Compound, Symmetry, System, Theory, Remark, Result
gas-phase reaction MnCp(CO)2(PF3) → MnCp(CO)2 + PF3, -, -, CCSD(T)//PBE0-D3(BJ), a ground state's spin is unsure, BDE at 298 K 229.1 kJ/mol
Pt2Al3, P-3m1, point defect Pt_i, PBEsol, the same calculation in r2SCAN missed its lab check on diffusion in compounds, "E_m in the basal plane 2.19 eV; Q⊥c (formation plus migration), stoichiometric crystal at 300 °C 3.40 eV"
baddeleyite-type HfO2, -, "point defect Mo_Hf, charge -2, spin 1, about C1 symmetry, nucleus: O with 2 Hf at 1.98 to 2.07 Å and 1 Mo at 2.17 Å, 2.17 Å from the atom with the most spin", r2SCAN on HSE06 geometries, this charge is never the stable one, quadrupolar coupling constant χ of oxygen-17 -1.69 MHz; Voronoi spin population of the atom 0.029 electrons
the third transition state in the aqueous cleavage of the Ge-Ge bond of Ge(OH)3-GeH3 (a cluster model of germanium) by HF2⁻, -, "3 further explicit waters, etchant at 1 mol/L, associative path; at this point: H transfer", B3LYP-D4/C-PCM, -, length of the Ge–Ge bond to the leaving group 4.363 Å; imaginary frequency magnitude 1006 cm⁻¹
scission of surface-bound CCHCHC into surface-bound CHCHC and a carbon adatom on Ir(211), -, -, r2SCAN+rVV10//rev-vdW-DF2, not checked against measurements, "surface reaction energy ΔE, each adsorbate in its own cell -0.51 eV"
otherwise clean GaN(10-10) surface, -, "reaction In(CH3)3(g) + NH2* → NH(In(CH3)2)* + CH4(g) (exchange with a surface group; the two bonds swap partners) at a surface Ga atom, N-H at a neighbouring site, 1.32 nm² periodic surface cell", r2SCAN+rVV10, other bonds change too, net Bader charge of the reacting N atom at the saddle point -1.39 e; net Bader charge of the reacting H atom at the saddle point 0.39 e; net Bader charge of the reacting In atom at the saddle point 1.42 e; net Bader charge of the reacting C atom at the saddle point -0.41 e
C-type Y2O3, -, "point defect H_i, charge +1, C1 symmetry, local vibrational mode: the 3rd highest of 3, a bend or wag of H across its bond to O", r²SCAN, -, fraction of the mode's kinetic energy localized on the defect's H atom 0.94; fraction of the mode's kinetic energy on one O atom 0.99 Å from the defect H atom 0.03; displacement angle θ relative to ⟨110⟩ (defect H) 2 deg
ZrN, Fm-3m, "random distribution of O on the N sublattice, c = 2.9/100 per lattice site, or 6% relative to N sites only", LDA on PBEsol geometries, -, "electronic density of states at the Fermi energy, N(E_F) 0.31 states/(eV atom)"
InGaZnO4, P2/m, "vacancy of In, with its cations ordered, on the In site with 6 O neighbours at a mean 2.19 Å, net spin 1 μB at charge 0 and 2 μB at charge -1, in a metastable form at charge 0", DD-r2SCAN + one-dimensional multiphonon theory with HSE06 coupling, "may be a broken-symmetry spin state; one charge is never the lowest (negative U); from an extrapolated curve; other routes probably dominate; near or past the s-wave limit, so it only shows fast capture; such values missed their lab check badly, and real capture can be far faster", "direct non-radiative multiphonon capture cross-section for holes at 300 K, defect initially in charge state -1 6e-14 cm²"
V_O with added F near the a-SiO2/a-InGaZnO4 interface, -, 3.1 Å into the a-InGaZnO4 from interface 2, r²SCAN, one site in one model; shallow levels aren't counted, stable charge state across the a-InGaZnO4 band gap 1 e
gas-phase dissociative ionization e⁻ + ScCl2(SMe) → ScCl(SMe)⁺ + Cl + 2 e⁻, -, -, CCSD(T)//ωB97X-D3(BJ), not checked against measurements, minimum energy thermochemically required for the reaction at 0 K 11.84 eV
gas-phase reaction MoCl4 + SiH4 → MoHCl3 + SiH3Cl, -, -, transition-state theory on PBE0-D3(BJ), not checked against measurements; oxidative addition wasn't searched, log10 of the effective first-order rate constant in s⁻¹ for 100 Pa of coreactant at 200 °C -6.4; log10 of the effective first-order rate constant in s⁻¹ for 100 Pa of coreactant at 300 °C -4.6; log10 of the effective first-order rate constant in s⁻¹ for 100 Pa of coreactant at 400 °C -3.4